r2SCAN gives In2AlCrS6 [C2/c] a shear modulus of 32.6 GPa, a Young's modulus of elasticity of 85.2 GPa, a transverse contraction ratio of 0.31, a D_calc of 3.98 g/cm3, a hydrostatic bulk modulus of 73.1 GPa and a Ranganathan–Ostoja-Starzewski anisotropy index of 1.1.

r2SCAN gives intermetallic Ag2Zn4Al3 [#12] an elastic stiffness C44 of 23.9 GPa, an elastic stiffness C55 of 42.3 GPa, an elastic stiffness C66 of 19.8 GPa, an elastic stiffness C15 of -6.6 GPa, an elastic stiffness C25 of 3.1 GPa and an elastic stiffness C35 of 14.9 GPa.